First-principles data

orthorhombic BAl3P3As in Pmm2 / LDA / lowest ω_opt(Γ) (< 0 if imaginary): 80.87 cm-1
pyrite-type ZnO2 / PET-MAD-S 1.6 (machine-learned potential) / lowest ω_opt(Γ) (< 0 if imaginary): 129.2 cm-1
hexagonal CsBr in P63/mmc, same cell size and shape as CsI / r²SCAN / lowest ω_opt(Γ) (< 0 if imaginary): 20.63 cm-1
monoclinic MgCsAs in C2/m / GGA-PBEsol / lowest ω_opt(Γ) (< 0 if imaginary): 44.26 cm-1